Calculated properties

Within RPBE, NaAgIn2S4 in C2/m (at 1 GPa) is found to have a calculated band gap of 1.12 eV.
Within PBEsol, LaInO3 in R-3c (uniaxial [0001] strain of -1%) is found to have a mean transverse strain of 0.226 %.
Within GFN1-xTB (tight binding), 4H-SiC in P6_3mc (+3% equibiaxial strain in (0001)) is found to have a hole mass (harmonic mean over directions) of 0.761 m_e, an energy relative to the unstrained cell of 29.45 meV/atom and a mean in-plane stress, positive in tension of 13.23 GPa. When unstrained SiC (4H, P63mc) is measured, the hole mass is 1 m_e (density-of-states).
Li6In5Sn in P3m1 was studied in PBEsol, where its calculated band gap equals 0.00 eV.
hexagonal perovskite RbNiCl3 (-0.75% equibiaxial strain in (0001)) was studied in PBE, where its strain normal to the (0001) plane equals 0.202 %.
ordered Hg0.125Mg0.875Te in Pm was studied in PBEsol, where its mean electron effective mass equals 0.15 m_e.
Within PBE, SnGe2Se2Te in P3m1 (uniaxial [11-20] strain of +1.5%) is found to have a calculated smallest direct gap of 0.397 eV.
Within HSE06, ordered W0.5Mo0.5O3 in P4/nmm (P4/nmm-type order, 33% pairs of dissimilar atoms) (remark: doubtful: it includes the strain energy of another functional's geometry) is found to have an energy relative to the P4/nmm order with 100% unlike pairs of -0.951 meV/atom.